Computed values

gaseous CCl3I, name: trichloroiodomethane; binary-encounter-Bethe (BEB) theory on Hartree-Fock orbitals with an ωB97M-V threshold (remark: not checked against measurements); 70 eV total electron ionisation (EI) cross-section: 15.7 Å²; 100 eV total electron ionisation (EI) cross-section: 14.9 Å²; 200 eV total electron ionisation (EI) cross-section: 11.4 Å²; 500 eV total electron ionisation (EI) cross-section: 6.47 Å²; 1000 eV total electron ionisation (EI) cross-section: 3.87 Å²
cubic In2O3, migration of the Ga interstitial, path: the lowest for long-range travel, charge +3; GGA-PBEsol (remark: a rival form or path lies close; not checked against measurements); minimum eigenvalue of ΔPij = Pij(saddle) − ⟨Pij(ground state)⟩, averaged over orientations, P being the elastic dipole tensor (positive for expansion): -12.4 eV; middle eigenvalue of ΔP = P_saddle − ⟨P_ground state⟩, with ⟨ ⟩ the average over orientations (positive for lattice expansion): -0.1 eV; max. principal value of the migration dipole tensor, transition state minus orientational average of the ground state (> 0 for expansion): 1.5 eV
polar o-ZrO2 co-doped on the cation sublattice with Y (9.38%) and V (9.38%), zero stress, single Zr26Y3V3O64 SQS, single domain, axis 1 ∥ long axis, axis 3 ∥ P (fluorite reference); DFT-LDA (remark: not checked against measurements; uncertain, as one strain is very soft; functionals disagree widely); piezoelectric strain coefficient d33: -2.1 pm/V
dissociative electron attachment to gas-phase POBr3 yielding O⁻ and PBr3; CCSD(T)//ωB97X-D3(BJ) (remark: not checked against measurements); thermodynamic threshold energy at 0 K: 3.69 eV
Rh (Fm-3m), Cu impurity; optB86b-vdW on r²SCAN geometries (remark: the same calculation in r2SCAN missed its lab check on differences between solutes); equilibrium activation energy for diffusion by the vacancy mechanism, relative to its most stable site: 3.67 eV
reaction TiCl4* + SiH3* → TiCl3* + SiH3Cl* on Si-terminated TiSi(210) (axes b < c < a); rev-vdW-DF2 (remark: this method missed its lab check); activation energy Ea (reference: reactants adsorbed separately): 0.85 eV
Ta(NH)F5* dissociation to Ta(NH)F4* + F* over ε-TaN(10-11) with N termination; harmonic transition-state theory on r²SCAN+rVV10//rev-vdW-DF2 (remark: the same calculation in rev-vdW-DF2 missed its lab check on barriers; the barrier may be far too high, as the path may not begin at the reactant's lowest pose); decadic logarithm of the forward rate coefficient in s⁻¹ at 200 °C: 6.9; decadic logarithm of the forward rate coefficient in s⁻¹ at 300 °C: 7.9; decadic logarithm of the forward rate coefficient in s⁻¹ at 400 °C: 8.7; log10(k_rev/s⁻¹) at 300 °C, per site at unit coverages: -2.6
gas-phase dissociative ionization e⁻ + Ru(Me-amd)(CO) → Ru(CO) + Me-amd⁺ (rearranged) + 2 e⁻, Me-amd: N,N'-dimethylacetamidinato; r²SCAN-D4//ωB97X-D3(BJ) (remark: not checked against measurements); thermodynamic threshold energy at 0 K: 11.62 eV
Ge-H oxidation of GeH(GeH3)2-H (Ge cluster model) by H2O2(aq), 4 additional explicit water molecules, 1 M etchant, single-step oxidation; ωB97M-V/SMD//B3LYP-D4 (remark: this method missed its lab check; the change with temperature is unreliable; B3LYP-D4 and ωB97M-V disagree, so the saddle may be misplaced; probably too high, as this functional overestimates saddles with a long O-O bond; ωB97M-V's barriers for Ge and SiGe are far above those from measured etch rates); activation free energy at 80 °C (largest rise from the reactants or any earlier minimum): 167.0 kJ/mol; log10 of the Eyring rate constant per bond (s⁻¹) at 80 °C and 1 M etchant: -11.8
native cobalt oxide, modelled as wurtzite CoO(0001) with 5.7 bridging OH/nm², reaction RuCp2 → Ru(C5H5)* + C5H5* (RuCp2 = bis(cyclopentadienyl)ruthenium), 1.40 nm² periodic slab, gas held at 10 Pa; transition-state theory on HSE06-D3(BJ)//r²SCAN+rVV10 (remark: r2SCAN+rVV10 missed its lab check on sticking probabilities; a lower path may exist; the product can fall back, so it assumes a further step that takes 1 s; the saddle covers only part of the step; with estimated vibrations); base-10 logarithm of the per-site net rate in s⁻¹ at 150 °C, assuming no competing reactions: -22.6; base-10 logarithm of the per-site net rate in s⁻¹ at 250 °C, assuming no competing reactions: -20.8; base-10 logarithm of the per-site net rate in s⁻¹ at 350 °C, assuming no competing reactions: -19.6; base-10 logarithm of the per-site net rate in s⁻¹ at 450 °C, assuming no competing reactions: -18.7
a-SiO2 (4.1 OH/nm²), reaction [C4H11O2Si]* + Ru(tmm)(CO)3 → [C4H11O2Si]Ru(tmm)(CO)2* + CO (Ru(tmm)(CO)3 = tricarbonyl(trimethylenemethane)ruthenium) at a full inhibitor layer of butyltrihydroxysilane (bound by Si(nBu)(OH)3 + H* → SiC4H11O2* + H2O; 2.8 per nm²), less one molecule per cell,, slab cell with a surface area of 1.45 nm²; optB88-vdW//r²SCAN+rVV10 (remark: not checked against measurements; one patch of a glass that a learned potential made; the slab has a lower form); reaction energy from the separated reactants to the adsorbed products: 0.53 eV; E(separated products) − E(separated reactants): 0.77 eV
Sr2N (R-3m), r2SCAN structure; PBEsol + Boltzmann transport with a constant mean free path (remark: not checked against measurements; without dispersion, so weakly bound layers or chains may lie too far apart); orbital magnetoresistance with the field perpendicular to the current (three-axis average, field × mean free path = 100 T nm): 0.20 %; orbital magnetoresistance with the field perpendicular to the current (three-axis average, field × mean free path = 1000 T nm): 16 %; orbital Δρ∥/ρ0 averaged over three axes at Bℓ = 100 T·nm: 0.17 %; orbital Δρ∥/ρ0 averaged over three axes at Bℓ = 1000 T·nm: 14 %
non-crystalline In–Ga–Zn oxide with [In]:[Ga]:[Zn] = 1:2:1, In atom (with a share of the trapped electrons; neighbours O at 2.14, 2.21, 2.33 and 2.42 Å; nearest metal Zn at 2.57 Å; 2.78 Å from the defect) at interstitial H (charge -1; as a hydroxyl; nearest metals Ga at 2.5 Å, Ga at 2.6 Å, Zn at 2.6 Å, In at 2.8 Å and Ga at 2.8 Å); LAK on r²SCAN geometries (remark: such values missed their lab check, which had only other elements; a learned potential made the glass; it may ionize in a larger cell; metals trap two of the electrons, and in HSE06 such forms are almost never as stable as charge +1); ¹¹⁵In quadrupolar coupling constant C_Q: -350 MHz; asymmetry parameter of the nuclear quadrupole interaction: 0.40
gaseous Mo(OH)4⁻, quartet, anion of: tetrahydroxomolybdenum; B2GP-PLYP-D3(BJ)//ωB97X-D3(BJ) (remark: a ground state's spin is unsure); doublet-state electronic energy with respect to the quartet state: 0.15 eV
the reaction C2H5* → C2H4* + H* on Al-terminated θ-CuAl2(001) precovered with 10.9 O per nm², 1.46 nm² cell; r²SCAN+rVV10//rev-vdW-DF2 (remark: not checked against measurements; the surface itself rearranges; an adsorbed state may be short-lived; the layer rearranges into a higher form than its reference, and a lower one may exist; the layer has a lower arrangement that the search missed; may include a further rebuilding of the surface); ΔE of reaction with adsorbates at infinite separation: 0.31 eV
Ge(110) surface with H termination, reaction GeH4(g) + H* → GeH3* + H2(g) (exchange with a surface group; the molecule's Ge atom gives one of its own H atoms to the leaving group, and takes the surface's) at a surface Ge atom, lateral cell area of 1.36 nm²; RPBE//r²SCAN+rVV10 (remark: not checked against measurements; the saddle covers only part of the step); ΔE‡ (from the adsorbed state): 2.00 eV; ΔETS with reactants at infinite separation as reference: 2.08 eV; reverse barrier from the adsorbed products: 2.14 eV; effective energy barrier including the desorption step (largest climb from any state to any later state): 2.08 eV